| Crystal | Space group | Case | Method | Calculated energy gap [eV] | observed |
|---|---|---|---|---|---|
| Nb1 Si4 W2 Zr1 | Pm | - | r²SCAN+SOC | 0.00 | - |
| Ge3N4 | - | (0001) film, about 8 Å thick | HSE06@PBE | 1.86 | - |
| As1 Co1 Li1(001) slab | P4/nmm | 12.1-Å-thick slab | r2SCAN | 0.00 | - |
| O2 Ti1 | P4_2/nmc | - | PBE | 2.47 | O2 Ti1 (phase not stated): band gap 3.04 eV |